DFT results

PBEsol gives the Σ3 (55-1)/(117) [1-10] asymmetric tilt GB in bcc W (remark: not checked against measurements) a work of separation into two free surfaces of 6.08 J/m². r2SCAN predicts that the Σ19(532) STGB with a [-111] tilt axis in bcc-Mo (remark: not checked against measurements) has a work of separation into two free surfaces of 4.68 J/m². r2SCAN gives the Σ = 51 (117) STGB (tilt axis [1-10]) in fcc-Al (remark: not checked against measurements; the cut leaves faces that lie above the crystal's plain ones) a work of separation into two free surfaces of 1.73 J/m². PBEsol predicts that Σ3 (11 11 -7)/(-1 -1 17)[1-10] asymmetric tilt grain boundary in fcc Cu (remark: not checked against measurements) has a work of separation into two free surfaces of 3.07 J/m². PBEsol predicts that the (21-33) twin boundary in hcp Ru (remark: not checked against measurements) has a work of separation into two free surfaces of 5.20 J/m².